Simulation summary

With r2SCAN+rVV10, we obtain for SrBi2O6 [P-31m] a net spin moment of 0.00 μB/atom.

With r2SCANh, we obtain for BaYCuS3 [Cmcm] a net spin moment of 0.00 μB/atom.

Calculations on Nd3Ni2Ge2 [Pbcm] with r2SCAN meta-GGA (remark: 4f moments left out; the magnetic order is undecided) yield a net spin moment of 0.11 μB/atom.

Calculations on La2PbSi2 [Cmmm] with r2SCAN meta-GGA yield a net spin moment of 0.00 μB/atom.

With r2SCAN+rVV10, we obtain for Y2PbTe [I41/amd] a net spin moment of 0.00 μB/atom.

With r2SCAN meta-GGA, we obtain for Sc5Sb4Se [Immm] a net spin moment of 0.00 μB/atom.

Calculations on Pd8GaGe2 [C2/m] with r2SCAN meta-GGA yield a net spin moment of 0.00 μB/atom.

Calculations on SbCl4F [I-4] with r2SCAN+D4 yield a net spin moment of 0.00 μB/atom.

Calculations on LuAG (lutetium aluminium garnet) with r2SCAN meta-GGA yield a net spin moment of 0.00 μB/atom.

Calculations on PbHo2O2 [I4/mmm] with HSE06 hybrid DFT (remark: 4f moments left out) yield a net spin moment of 0.00 μB/atom.

With r2SCAN meta-GGA, we obtain for BaSn2 [P63/mmc] a net spin moment of 0.00 μB/atom.

Calculations on ScMg2Ge2 [P-3m1] with r2SCAN meta-GGA yield a net spin moment of 0.00 μB/atom.

Calculations on Ti4Al2CN [P-3m1] with r2SCAN meta-GGA yield a net spin moment of 0.00 μB/atom.

With r2SCAN meta-GGA, we obtain for DyCl3 [C2/m] (remark: 4f moments left out) a net spin moment of 0.00 μB/atom.

With r2SCAN meta-GGA, we obtain for Y2SbSe [Pmmn] a net spin moment of 0.00 μB/atom.

With r2SCAN meta-GGA, we obtain for Ba4RuO6 [R-3c] a net spin moment of 0.00 μB/atom.

Calculations on Bi10Te3 [R-3m] with r2SCAN meta-GGA yield a net spin moment of 0.00 μB/atom.

Calculations on Al2SeS2 [I41md] with r2SCAN+rVV10 yield a net spin moment of 0.00 μB/atom.

With r2SCAN meta-GGA, we obtain for PtGeS [Pca21] a net spin moment of 0.00 μB/atom.

Calculations on SnS2 (stannic sulfide) [Ibam] with HSE06+D3 yield a net spin moment of 0.00 μB/atom.

Calculations on HgIn4P4S [R3m] with r2SCAN meta-GGA yield a net spin moment of 0.00 μB/atom.

With r2SCAN meta-GGA, we obtain for CaSnO3 [I4/mcm] a net spin moment of 0.00 μB/atom.

Calculations on LiLa2IrO6 [P21/c] with r2SCAN meta-GGA yield a net spin moment of 0.00 μB/atom.

With r2SCAN+U, we obtain for YMnFeO5 [Pbam] a net spin moment of 0.25 μB/atom.

Calculations on AgSbTeO6 [P-31c] with r2SCAN meta-GGA yield a net spin moment of 0.00 μB/atom.

With r2SCAN+rVV10, we obtain for Nd5AsTe4 [R-3m] (remark: 4f moments left out) a net spin moment of 0.00 μB/atom.

With r2SCAN+rVV10, we obtain for Nd4GaTe3 [P2/c] (remark: 4f moments left out) a net spin moment of 0.00 μB/atom.

With r2SCAN+rVV10, we obtain for GeSiSe3 [C2/m] a net spin moment of 0.00 μB/atom.

Calculations on NdAg8Zn4 [I4/mmm] with r2SCAN meta-GGA (remark: 4f moments left out) yield a net spin moment of 0.00 μB/atom.

With r2SCAN+rVV10, we obtain for Ag2ZnSiTe4 [I-4] a net spin moment of 0.00 μB/atom.

Calculations on Sr3P4 [Fdd2] with r2SCAN+rVV10 yield a net spin moment of 0.00 μB/atom.

Calculations on TaV2N3 [C2/m] with r2SCAN meta-GGA yield a net spin moment of 0.00 μB/atom.